[r2SCAN + spin-orbit coupling + Boltzmann transport with a constant relaxation time] PdSn (space group Pnma), r2SCAN structure, axes b < a < c (remark: the same calculation in r2SCAN missed its lab check on Hall coefficients for a constant mean free path; a component's sign depends on the scattering that is assumed): weak-field ordinary Hall coefficient at 295 K with the magnetic field along the a axis = 0.011 ×10⁻¹⁰ m³/C, low-field ordinary Hall constant at 295 K for a field applied along the b direction (positive if hole-like) = -3.80 ×10⁻¹⁰ m³/C, ordinary weak-field Hall coefficient at 295 K with the field along the c axis (negative for electron-like carriers) = 0.193 ×10⁻¹⁰ m³/C, direction-averaged initial slope dρ_H/dB of the ordinary Hall resistivity at 295 K (negative if electron-like) = -1.20 ×10⁻¹⁰ m³/C
[transition-state theory on RPBE//r2SCAN+rVV10] otherwise clean Si(001)-2×1, with one P atom in the nearest like top site that isn't bonded to the site, reaction SiH2Cl* → SiH2* + Cl* (decomposition of an adsorbed fragment; the group's Cl moves to a surface Si atom that is three or more bonds from its site, and its Si atom bonds to a surface Si atom that is two bonds from its site) at the two atoms of one dimer (Si-SiH2Cl and Si-Cl), 2.36 nm² cell (remark: r2SCAN+rVV10 missed its lab check on barriers; a state with two lone dangling bonds may have a lower, spin-polarized form): log10 k (s⁻¹) for barrier crossing from the initial state of the path, 400 °C = 6.7, log10 k (s⁻¹) for barrier crossing from the initial state of the path, 600 °C = 7.9, log10 k (s⁻¹) for barrier crossing from the initial state of the path, 800 °C = 8.6, log10 k (s⁻¹) for barrier crossing from the initial state of the path, 1000 °C = 9.2
[scalar-relativistic PBE0] Mn + Hf system (two neutral atoms in free space), lowest electronic state obtained, classical binary collision, repulsive part of the potential only, energy in the centre-of-mass frame (remark: not checked against measurements): momentum-transfer cross section at 100 eV = 3.78 Å², momentum-transfer cross section at 300 eV = 2.52 Å², momentum-transfer cross section at 1000 eV = 1.49 Å², momentum-transfer cross section at 3000 eV = 0.822 Å²
[PBEsol] Sc-substituted GaN in the layered hexagonal phase, kept flat, with Sc at 4.17% cation-site occupancy, unstressed, disorder represented by a single Ga46Sc2N48 quasirandom cell (remark: not checked against measurements): relative energy with respect to the wurtzite phase = 428.9 meV per formula unit
[r2SCAN+rVV10] Sn substituting for Nb at a (11-20)-oriented 180° domain wall in R3c LiNbO3, on the Y wall with the defect in charge state -1 at (0, 0, 0) of the paraelectric parent's rhombohedral cell, one defect every 82 Å² of wall (remark: not checked against measurements): DW migration barrier, defect-free, same wall area = 0.212 eV
[HSE06 ΔSCF on r2SCAN+rVV10 geometries] clean α-Al2O3(0001), surface O atom (bonded to 2 Al, and to Si of the adsorbate; 0.2 Å above the adsorbate-free surface's top heavy atom) beside intact adsorbed trisilylamine, adsorbate coverage of 0.73 per nm² (remark: its lab check passed, but had no case like this; at best metastable, as a reacted form is lower): O 1s core-electron binding energy (CEBE) from the adsorbate-free substrate's vacuum level on a scale anchored to one measured line = 537.00 eV, O 1s binding energy shift relative to the substrate peak = 1.76 eV
[LAK on r2SCAN geometries] non-crystalline In–Ga–Zn oxide with [In]:[Ga]:[Zn] = 1:1:2, Zn atom (bonded to 4 O; to 5 O without the defect; 2.35 Å from the defect) at an O vacancy holding one H (charge -1; as H on metal; the missing O was bonded to 2 In and 2 Zn; nearest metals In at 1.7 Å, Zn at 1.9 Å, Zn at 2.0 Å, Zn at 2.6 Å and Zn at 3.3 Å) (remark: such values missed their lab check; a learned potential made the glass; it may ionize in a larger cell; metals trap two of the electrons, and in HSE06 such forms are almost never as stable as charge +1; includes a lasting rearrangement of the glass): ⁶⁷Zn quadrupole coupling constant (C_Q) = 31.4 MHz
[r²SCAN] amorphous InGaZnO4, O atom (bonded to 1 In and 2 Zn; 3.10 Å from the defect) at interstitial H (charge +1; as a hydroxyl; nearest metals Zn at 2.4 Å, Zn at 2.5 Å, Zn at 2.5 Å, In at 2.7 Å and Ga at 2.9 Å) (remark: such values missed their lab check; a learned potential made the glass): C_Q (e²qQ/h) of ¹⁷O = 5.00 MHz, electric field gradient asymmetry parameter = 0.60
[PBE0-D3(BJ)//ωB97X-D3(BJ)] Ga⁻ production from gas-phase GaCl by electron attachment with Cl atom loss (remark: not checked against measurements; an atom's spin-orbit lowering may be too small): 0 K thermochemical threshold energy = 4.40 eV
[HSE06] tetragonal MgF2, Sc_Mg center (remark: this method missed its lab check on levels): no-phonon line energy for hole trapping by the defect in charge state 0 = 7.72 eV, Franck–Condon relaxation energy on hole trapping by the 0 charge state = 1.71 eV, average phonon energy for hole capture in charge state 0 = 61 meV, lower bound to the Huang-Rhys S factor for hole capture at a centre in charge state 0 = 28.2, classical barrier ΔE_b for non-radiative hole capture in the 0 charge state = 5.28 eV, peak photon energy emitted if hole capture by the 0 charge state is radiative = 6.01 eV
[r2SCAN on HSE06 geometries] monoclinic ZrO2, v_Zr center, charge state -1, total spin 1/2, approximate point group C1 (remark: the state is in doubt): net spin magnetization summed over all O sites = 1.00 electrons, net spin magnetization summed over all Zr sites = 0.00 electrons
[ωB97M-V//ωB97X-D3(BJ)] gaseous Ir(NMe2)3, name: tris(dimethylamido)iridium: energy change of the cation on relaxation from the neutral geometry = -0.04 eV
[DD-PBE0 on HSE06 geometries] 3C-GaP, (v_Ga + v_P) complex, charge -1, spin 1/2, about Cs symmetry, nucleus: Ga with 4 P at 2.36 to 2.38 Å, 3.71 Å from the atom with the most spin, mean of 2 alike (remark: this charge is never the stable one; the isotropic part lacks core polarization): isotropic hyperfine parameter a(⁶⁹Ga) = 28.3 MHz, ⁶⁹Ga anisotropic hyperfine parameter b (A∥ = a + 2b) = 2.12 MHz
[HSE06] Fe on W's site beside a vacancy of S in free-standing monolayer 2H-WS2 (remark: such sites, shapes and spins missed their lab check): net atomic charge of Fe from Bader analysis, charge state -1 = 1.02 e, spin magnetic moment per supercell, charge state -2 = 4 Bohr magnetons, shortest Fe–S bond length, charge state -2 = 2.31 Å, net atomic charge of Fe from Bader analysis, charge state -2 = 1.06 e
[ωB97M-V//r2SCAN+rVV10] amorphous HfO2 with 6.7 OH/nm², reaction OH* + Hhfac → hfac* + H2O (Hhfac = hexafluoroacetylacetone (enol)), 1.19 nm² periodic slab model (remark: not checked against measurements; one patch of a glass that a learned potential made; other bonds change too): reaction energy with the products still adsorbed, referenced to the separated reactants = -2.15 eV, ΔE_r for non-interacting reactants going to non-interacting products = -0.28 eV, by-product desorption energy = 1.87 eV
[r²SCAN] TaC (space group Fm-3m), Ge_i center (remark: not checked against measurements; it pushes an atom of C off its site): E_sol(Ge) vs. bulk Ge = 9.24 eV
[PBEsol (partly with r2SCAN force constants) + T-matrix and Boltzmann transport] zinc-blende GeSi, Al_Si center, ordered model, q = -1, n_def = 1×10²⁰ cm⁻³, without phonon-carrier scattering (remark: the same calculation in r2SCAN missed its lab check on dopants that give free carriers; the change in the bonds probably reaches beyond the atoms calculated; the real, disordered material conducts heat much less well): average phonon-defect relaxation rate 1/τ at 0.5 THz, force-constant change only = 0.0043 ns⁻¹, average phonon-defect relaxation rate 1/τ at 1 THz, force-constant change only = 0.076 ns⁻¹, average phonon-defect relaxation rate 1/τ at 1.5 THz, force-constant change only = 0.51 ns⁻¹, average phonon-defect relaxation rate 1/τ at 2 THz, force-constant change only = 4.7 ns⁻¹, average phonon-defect relaxation rate 1/τ at 3 THz, force-constant change only = 43 ns⁻¹, average phonon-defect relaxation rate 1/τ at 4 THz, force-constant change only = 25 ns⁻¹
[r2SCAN+rVV10] uncovered (111) face of platinum, C atom (in C8H10O2Ru; bonded to 3 H and C; one of 2 alike) of the adsorbed product of the step Ru(dmbd)(CO)3 → Ru(dmbd)(CO)2* + CO* (dmbd = 2,3-dimethylbutadiene), adsorbate coverage of 0.94 per nm² (remark: the program warned about the relaxation's electronic state; the product may have lower forms): C-H bond length (min) = 1.09 Å, longest C-H bond distance = 1.10 Å, bonded C–C distance = 1.49 Å, vertical distance above the highest heavy atom of the adsorbate-free surface = 3.3 Å
[rev-vdW-DF2 on r2SCAN+rVV10 geometries] sp²-bonded amorphous BN, reaction B-N + H2 → B-H + H-N of one molecule with one B-N bond, arithmetic mean across 3 typical bonds (remark: barely checked against measurements; the glass is a bond-switching model; probably about 0.2 eV too low, to judge by coupled cluster on molecules; at some sites the attacked bond doesn't fully break): barrier height ΔE‡ relative to the infinitely separated molecule and glass = 1.92 eV, activation barrier ΔE‡ referenced to the molecule's most stable precursor state at the bond = 1.58 eV
[LAK on r2SCAN geometries] non-crystalline In–Ga–Zn oxide with [In]:[Ga]:[Zn] = 1:1:4, O atom (bonded to 1 In and 3 Zn at 2.00 to 2.15 Å), defect-free, melt-quenched sample 2 (remark: such values missed their lab check; a learned potential made the glass; the sign means little, as η is near 1): C_Q (e²qQ/h) of ¹⁷O = -2.21 MHz
[LDA] P42/nmc tetragonal HfO2 containing 6.25% silicon on the metal sites, in-plane lattice fixed to the polar phase's (111) plane at -2% biaxial strain, most stable orientation of this phase, one Hf30Si2O64 special quasirandom structure (remark: not checked against measurements; the tetragonal cell is distorted, and is tetragonal only on average): average high-frequency dielectric constant ε_∞ = 5.01
[HSE06 on r2SCAN geometries] non-crystalline In–Ga–Zn oxide with [In]:[Ga]:[Zn] = 4:1:1, O atom (neighbours Ga at 1.87 Å (which has 5 O), In at 2.08 Å (6 O), In at 2.14 Å (5 O); 2.56 Å from the defect) at an O vacancy (charge 0; the missing O was bonded to 3 In and 1 Zn; nearest metals In at 1.7 Å, In at 2.1 Å, Zn at 2.3 Å, In at 2.4 Å and Zn at 3.3 Å) (remark: such values missed their lab check; a learned potential made the glass; it may ionize in a larger cell): C_Q (e²qQ/h) of ¹⁷O = 5.00 MHz, electric field gradient asymmetry parameter = 0.74
[r²SCAN] SiO2/Si0.75Ge0.25(001) strained to Si, Si dangling bond (backed by two Si and one Ge, a model of the Pb1 centre) near the interface, 1.0 Å into the Si0.75Ge0.25 from interface 1, total charge 0, reaction: Si• + HF → Si-F + H (remark: one path at one site in one model; a route with other bond changes is lower; an end point may not be fully relaxed; more than one step, with one saddle converged; the path dips below its start; only H's modes are counted; not checked against measurements): zero-point energy of the transition state minus that of the reactant state, with hydrogen = -0.251 eV, zero-point energy of the transition state minus that of the reactant state, with deuterium = -0.177 eV, zero-point vibrational energy correction to the reverse activation barrier, ordinary hydrogen (¹H) = 0.021 eV, ΔZPE‡_rev (D) = 0.015 eV, reaction ZPE change, products minus reactants, with ¹H = -0.271 eV, ZPE correction to the reaction energy (D) = -0.192 eV
[optB88-vdW//rev-vdW-DF2] Me-amd overlayer on the Rh(111) surface, 1.01 nm² cell, Me-amd: N,N'-dimethylacetamidinate (remark: not checked against measurements): mean formation energy per adsorbate at 1.0 per nm², referenced to CH4(g), NH3(g) and H2(g) = 2.84 eV, mean formation energy per adsorbate at 2.0 per nm², referenced to CH4(g), NH3(g) and H2(g) = 2.89 eV, mean formation energy per adsorbate at 3.0 per nm², referenced to CH4(g), NH3(g) and H2(g) = 3.01 eV, mean formation energy per adsorbate at 4.0 per nm², referenced to CH4(g), NH3(g) and H2(g) = 3.41 eV
[B2GP-PLYP-D3(BJ)//ωB97X-D3(BJ)] gaseous OsCp⁻, triplet, anion of: (cyclopentadienyl)osmium (remark: a ground state's spin is unsure): ΔE_elec (quintet − triplet) = 0.40 eV
[transition-state theory with Eckart tunneling on PW6B95-D3(BJ)//ωB97X-D3(BJ)] gas-phase ligand exchange Cu(iPr-amd) + AlH(CH3)2 → CuH + Al(iPr-amd)(CH3)2, iPr-amd: N,N'-diisopropylacetamidinate (remark: not checked against measurements; in ωB97M-V at 300 °C it's limited by collisions, so only an upper bound; overstated, as the saddle lies below the reactants): log₁₀[k_∞(100 °C)/(cm³ molec⁻¹ s⁻¹)] = -9.5, log₁₀[k_∞(200 °C)/(cm³ molec⁻¹ s⁻¹)] = -9.4, log₁₀[k_∞(300 °C)/(cm³ molec⁻¹ s⁻¹)] = -9.4, log₁₀[k_∞(400 °C)/(cm³ molec⁻¹ s⁻¹)] = -9.4
[ωB97M-V//ωB97X-D3(BJ)] breakup of the free Ru(NH2)⁺ cation into a neutral Ru atom and the fragment ion NH2⁺ (remark: not checked against measurements; an atom's spin-orbit lowering may be too small): reaction energy for dissociation at 0 K = 6.62 eV
[r²SCAN] N_O in amorphous In-Ga-Zn-O (In:Ga:Zn = 2:2:1), O site whose first coordination shell was In, Zn, In and In at 2.12, 2.13, 2.19 and 2.25 Å, respectively (remark: a learned potential made the glass; not checked against measurements, and a related check on crystals missed; one site in one model): trap level E_t − E_v (+/-) = 0.61 eV
[r2SCAN+rVV10//rev-vdW-DF2] reaction Ru(Me-amd)2(CO)2(g) + 4 NH3(g) → Ru(s) + 8 HCN(g) + 2 CO(g) + 11 H2(g), Me-amd: N,N'-dimethylacetamidinate (remark: this method missed its lab check, putting depositions too far uphill): ΔE_rxn (electronic) = 19.90 eV, reaction free energy at 200 °C with each gas at 1 bar = 6.60 eV, reaction free energy at 300 °C with each gas at 1 bar = 4.43 eV, reaction free energy at 400 °C with each gas at 1 bar = 2.25 eV
[rev-vdW-DF2//r2SCAN+rVV10] bare W(110), reaction [S]* + SiH(NMe2)3 → NMe2* + [S]SiH(NMe2)2* (SiH(NMe2)3 = tris(dimethylamino)silane) at a full inhibitor layer of butanethiol (bound by BuSH → C4H9* + S* + ½ H2; 2.7 per nm²), 1.48 nm² cell (remark: not checked against measurements; the separated products may be too high): ΔE_r for non-interacting reactants going to non-interacting products = 3.65 eV
[r2SCAN+rVV10 on rev-vdW-DF2 geometries] bare Cu2O(111), ordered monolayer of the alcohol C10H5F17O (R-OH → RO* + H*, R = 1H,1H,2H,2H-perfluorodecyl, H* on a surface anion), 2.15 molecules per nm², 2 per cell (remark: this kind of calculation missed its lab check; such changes were mostly too negative; a non-stoichiometric surface may be more stable; protons moved, so the layer isn't quite the equation's product; includes a rearrangement of the surface): WF shift vs. uncoated substrate (flat-band vacuum-level step) = -1.04 eV
[r²SCAN] Ru substituting for Al at the Σ5 (210)[001] symmetric tilt grain boundary in L1_2-Al3Sc, Al-site substitution, d = 3.9 Å from the GB plane, GB area per solute 1.12 nm² (remark: not checked against measurements): segregation energy relative to a substitutional site in bulk Al3Sc (negative = favorable segregation) = -0.15 eV